First-principles data

- Cs2SnTeSe2 (space group C2/m): HSE06 calculated Eg (direct) 2.48 eV, bandgap calculated with spin–orbit coupling (SOC) 2.26 eV
- tetragonal Cs₃Ag₂H₄Br₄F₅ (space group No. 111): r2SCAN+rVV10 magnetization M 0.00 μB/atom
- monoclinic Co-Ni-Pt compound Co₂Ni₂Pt₅ (space group No. 12): r²SCAN (remark: the magnetic order is undecided) magnetization M 0.00 μB/atom
- ThZrO4 (space group Fd-3m): HSE06 calculated Eg (direct) 5.06 eV